Formula, Case, Functional, Remark, ΔE_diss(0 K) [eV]
gas-phase dissociation Al(OEt) → Al + OEt, -, CCSD(T)//ωB97X-D3(BJ), not checked against measurements; a structure keeps a stray imaginary mode, 5.07
the gas-phase dissociation POBr3 → POBr2 + Br, -, CCSD(T)//ωB97X-D3(BJ), not checked against measurements, 2.79
reaction RuF2(CO)(g) → RuF(CO)(g) + F(g), -, CCSD(T)//ωB97X-D3(BJ), not checked against measurements, 4.21
the gas-phase dissociation LaH → La + H, -, PBE0-D3(BJ)//ωB97X-D3(BJ), "not checked against measurements; includes a large, rough spin-orbit shift; an atom's spin-orbit lowering may be too small", 2.61
gas-phase dissociation tfac → CH3C(O)CHCO + CF3, parent molecule: the neutral radical of the trifluoroacetylacetonato ligand, B2GP-PLYP-D3(BJ)//ωB97X-D3(BJ), not checked against measurements, 0.98
the gas-phase dissociation MeN=CH2 → H2CN + CH3, parent molecule: N-methylmethanimine, r2SCAN-D4//ωB97X-D3(BJ), not checked against measurements, 2.75
gas-phase dissociation BCl3(SMe2) → BCl2(SMe2) + Cl, -, ωB97M-V//ωB97X-D3(BJ), not checked against measurements, 4.82
gas-phase dissociation Mo(NtBu)H2 → Mo(NtBu)H + H, -, B2GP-PLYP-D3(BJ)//ωB97X-D3(BJ), not checked against measurements, 2.82
the gas-phase dissociation ZnMe(nBu) → Zn(nBu) + CH3, -, r2SCAN-D4//ωB97X-D3(BJ), not checked against measurements, 2.89
the gas-phase dissociation WO2H → W(O)H + O, -, PBE0-D3(BJ)//ωB97X-D3(BJ), not checked against measurements, 7.17
reaction GaH2(AsH3)(g) → GaH(AsH3)(g) + H(g), -, B2GP-PLYP-D3(BJ)//ωB97X-D3(BJ), not checked against measurements, 1.80
the gas-phase dissociation GeHMe2 → GeMe2 + H, -, r2SCAN-D4//ωB97X-D3(BJ), not checked against measurements; a structure keeps a stray imaginary mode, 2.43
gas-phase dissociation GeH3(iPr) → GeH2(iPr) + H, -, ωB97M-V//ωB97X-D3(BJ), not checked against measurements, 3.56
removal of AsH3 from gaseous ZrF4(AsH3) to leave ZrF4, -, ωB97M-V//ωB97X-D3(BJ), not checked against measurements, 0.28
gas-phase fragmentation of Ge2H4 into two identical GeH2 units, parent molecule: digermene, PBE0-D3(BJ)//ωB97X-D3(BJ), not checked against measurements, 1.95
the gas-phase dissociation BH2(CO) → BH2 + CO, -, B2GP-PLYP-D3(BJ)//ωB97X-D3(BJ), not checked against measurements, 2.21